Task: estimate the r2SCAN molecular dynamics result for the recoil ejection of W from the surface of surface obtained by adding 7.1 H atoms per nm² to bare W(110) (outward normal kick of 11.34 eV, W site with 10 W-W and 3 W-H bonds to the surface, 1.07 Å down from the uppermost atom, 0.85 nm² surface cell at 0 K, one trajectory).
Answer: perpendicular kinetic energy E⊥ of W at 16.19 fs 9.88 eV, perpendicular kinetic energy E⊥ of W at 31.59 fs 8.29 eV, perpendicular kinetic energy E⊥ of W at 49.19 fs 6.55 eV, perpendicular kinetic energy E⊥ of W at 71.19 fs 4.51 eV, perpendicular kinetic energy E⊥ of W at 95.39 fs 2.98 eV and perpendicular kinetic energy E⊥ of W at 127.33 fs 1.88 eV